1T-titanium disulfide [#164], Bi incorporated on the Ti sublattice (BiTi), 1 of 9 replaced | rev-vdW-DF2 (remark: doubtful) | electronic DOS in a window of about ±0.4 eV centered on the Fermi energy: 0.231 states/eV per atom
Ti2HfMoC4 [P2/m], neutral Hf-on-Mo antisite, 32-atom cell | r²SCAN | electronic DOS in a window of about ±0.4 eV centered on the Fermi energy: 0.300 states/eV per atom
HfTaC2 [#166], W incorporated on the Ta sublattice (WTa), 25% W doping | SCAN | electronic DOS in a window of about ±0.4 eV centered on the Fermi energy: 0.274 states/eV per atom
W4CrMoN6 [P1] | GGA-PBEsol | electronic DOS in a window of about ±0.4 eV centered on the Fermi energy: 0.520 states/eV per atom | electron spin polarization in an energy window around E_F: 10.81 % | largest local spin magnetic moment μ_spin: 2.004 μ_B
C40 niobium disilicide, vanadium incorporated on the Nb sublattice, 11.1% V doping | rev-vdW-DF2 | electronic DOS in a window of about ±0.4 eV centered on the Fermi energy: 0.342 states/eV per atom
HfMoCo4 [#216] | GGA-PBEsol | electronic DOS in a window of about ±0.4 eV centered on the Fermi energy: 1.603 states/eV per atom
Si2CGe [P3m1] | revPBE | electronic DOS in a window of about ±0.4 eV centered on the Fermi energy: 0.189 states/eV per atom
MnCo4Ni3 [P-4m2], Fe substituting for Co (site 3 of 3), 6.25% Fe | vdW-DF-C09 | electronic DOS in a window of about ±0.4 eV centered on the Fermi energy: 1.200 states/eV per atom | electron spin polarization in an energy window around E_F: -20.02 % | net magnetic moment of the simulation cell (spin only): 43.81 μ_B | largest local spin magnetic moment μ_spin: 2.767 μ_B